When GaInAsSb (R3m, #160) (-2% uniaxial strain along [0001]) is calculated with PBE+D3(BJ), the calculated bandgap is 0.00 eV.
We ran LDA on cobalt chloride (CoCl2) (C2/m, #12) (remark: not the ground state) and found that its largest atomic spin magnetic moment is 2.265 μB. Measurements on CoCl2 (rhombohedral, R-3m) find an ordered moment of 3.1 μB (for Co, neutron diffraction).